First-principles data

formula  symmetry  functional  theoretical direct gap Eg^dir [eV]
Cs2RbCdH5  I4/mcm  r²SCAN  2.96